Formula  Space group  Functional  Remark  Formation energy per atom [eV atom⁻¹]
ordered BeSe<sub>0.25</sub>Te<sub>0.75</sub>  P-4m2, tetragonal  PBEsol  -  -0.4
RbAu<sub>4</sub>Ga<sub>6</sub>  P-6m2, hexagonal  vdW-DF  doubtful: it includes the strain energy of another functional's geometry  -0.2
LaPbGe  P-6m2, hexagonal  LAK  doubtful: it includes the strain energy of another functional's geometry  -0.4
Co2AlNi  P-6m2  PBE  -  -0.1